First-principles data

- Mn6S4SeTe in Cm, uniaxial strain ∥ [001]: +1.5%: r²SCAN (remark: not the ground state) magnetic moment 2.50 μ_B/atom
- Sr2IrO4 (distrontium iridium tetroxide) in P4/mmm: r²SCAN magnetic moment 0.00 μ_B/atom; vs experiment: Sr2IrO4 (K2NiF4 type): saturation moment per atom 0.02 μB (in a saturating field, weak ferromagnetism of canted antiferromagnet, isothermal magnetisation)
- CoAu5In2 in Pmm2: r²SCAN magnetic moment 0.23 μ_B/atom
- ZrMnO4 in P2_1/c, at the lattice parameters of TiMnO4: optB88-vdW magnetic moment 0.00 μ_B/atom
- PuGa in I4/mmm, +2.25% strain along [110], no Poisson relaxation: LDA (remark: doubtful: it relaxed to a cell whose proportions differ from the given one's by over 8%) magnetic moment 2.53 μ_B/atom
- MnCr2GeS6 in R3, R3 ordering, 38% unlike pairs: PBEsol magnetic moment 0.70 μ_B/atom
- NbCoNi2Al4 in P4/mmm: HSE06 magnetic moment 0.18 μ_B/atom
- FeZn5Cd in Ama2: r²SCAN magnetic moment 0.27 μ_B/atom
- Mg7NiO8 in P4/mmm: PBEsol magnetic moment 0.11 μ_B/atom
- Mn4FeIr3 in I4/mmm: BLYP+SOC magnetic moment 1.83 μ_B/atom
- Ba3SrFe2Se9 in P3m1, at p = 6 GPa: WC (remark: not the ground state) magnetic moment 0.04 μ_B/atom
- NiCoGe in I4mm: r²SCAN magnetic moment 0.46 μ_B/atom
- Pb2FeAsO6 in Fm-3m: MS1 (remark: not the ground state) magnetic moment 0.50 μ_B/atom
- Cd3FeGe2O8 in Pmc2_1: PBE+U magnetic moment 0.29 μ_B/atom
- Cr5Ir in P4/mmm, (001) plane strained biaxially by +1.5%: OFR2 (remark: doubtful) magnetic moment 0.38 μ_B/atom
- bixbyite dinickel trioxide: r²SCAN (remark: doubtful: two programs disagree under PBEsol) magnetic moment 0.40 μ_B/atom
- Co3Ag2Cu2 in Cm, at p = 10 GPa: r²SCAN magnetic moment 0.77 μ_B/atom
- Ti2CoCu in P4/mmm: PBEsol+SOC magnetic moment 0.12 μ_B/atom
- Mn3Cu in Pmmn, -2.25% uniaxial strain along [001]: r²SCAN (remark: doubtful) magnetic moment 0.76 μ_B/atom
- VNiGe in P-62m: PBEsol magnetic moment 0.21 μ_B/atom
- CaNiO2 in P4/mmm: r²SCAN magnetic moment 0.00 μ_B/atom
- NbW2Co4 in I4mm, at the lattice parameters of NbW2Mo4: MS-PBEl magnetic moment 1.17 μ_B/atom
- WIr2Co in I4/mmm, up-up-down-down spin configuration: WC magnetic moment 0.00 μ_B/atom
- hexagonal cesium vanadium trichloride in P6_3/mmc: PBEsol+SOC magnetic moment 0.60 μ_B/atom